Calculated properties

Q: What does hybrid DFT (HSE06) give for TiCu3 (space group Pm-3m) (remark: doubtful)?
A: The volume is 13.6 Å³ per atom.

Task: estimate the SevenNet-l3i5 (machine-learned potential) result for GaAg₂PdF₆ (space group P-1).
Answer: volume 14.1 Å³ per atom